{"compound": "NaLi2Sb", "space_group": "Fm-3m, No. 225", "method": "r2SCAN meta-GGA", "wavenumber ν̃ of the most intense IR line [cm^-1]": 138, "band strength A of the most intense IR absorption [km/mol]": 569, "combined IR intensity of all vibrational modes [km/mol]": 1000, "largest ω_LO among the polar modes [cm^-1]": 310}
{"compound": "Sr2GdMoO6", "space_group": "P21/c, No. 14", "method": "r²SCAN+U", "vibrational Helmholtz energy A_vib at 50 K [meV/atom]": 54, "vibrational Helmholtz energy A_vib at 100 K [meV/atom]": 51, "vibrational Helmholtz energy A_vib at 200 K [meV/atom]": 39, "vibrational Helmholtz energy A_vib at 298 K [meV/atom]": 18, "vibrational Helmholtz energy A_vib at 600 K [meV/atom]": -85, "vibrational Helmholtz energy A_vib at 1000 K [meV/atom]": -278}
{"compound": "Ag2WS4", "space_group": "P-42m", "method": "r²SCAN+rVV10", "first moment of the normalized silver partial phonon density of states [cm^-1]": 85, "first moment of the normalized tungsten partial phonon density of states [cm^-1]": 161, "first moment of the normalized sulfur partial phonon density of states [cm^-1]": 265}
{"compound": "ordered Ge0.4375Si0.5625", "space_group": "Pm, No. 6", "system": "n-type conduction", "method": "r²SCAN + SOC", "remark": "The undoped crystal's own electrons and holes change the coefficient by 10 μV/K or more up to 10¹⁸ per cm³ at 600 K and up to 10¹⁹ at 900 K, and the second set's often at heavier doping and lower temperature too. Those values hang on the gap, and on giving electrons and holes the same relaxation time. r2SCAN usually makes a gap too narrow. HSE06 gives these bands a gap of 0.95 eV", "absolute Seebeck coefficient S(T = 300 K) at doping level N = 1e+18 cm⁻³ [uV/K]": -465, "absolute Seebeck coefficient S(T = 300 K) at doping level N = 1e+19 cm⁻³ [uV/K]": -273, "absolute Seebeck coefficient S(T = 300 K) at doping level N = 1e+20 cm⁻³ [uV/K]": -111, "absolute Seebeck coefficient S(T = 300 K) at doping level N = 1e+21 cm⁻³ [uV/K]": -41}